## bare Ru(0001) versus 4H-SiC(0001), with one OH on each top Si atom, initial uptake of tricarbonyl(trimethylenemethane)ruthenium after the inhibitor (dimethylamino)trimethylsilane (100 Pa; a full layer wherever it stays), partial pressure of the precursor: 10 Pa
transition-state theory on rev-vdW-DF2//r²SCAN+rVV10 (no better than guessing on published processes) results
remark: this method missed its lab check on sticking probabilities; first steps on ideal surfaces, not a film's selectivity; this approach missed its lab check on selectivity; uptake on Ru(0001) is rough; uptake on hydroxylated SiC may be too high
log10 of the uptake rate on Ru(0001) over that on hydroxylated SiC at 150 °C: 3.6
log10 of the uptake rate on Ru(0001) over that on hydroxylated SiC at 250 °C: 2.6
log10 of the uptake rate on Ru(0001) over that on hydroxylated SiC at 350 °C: 1.9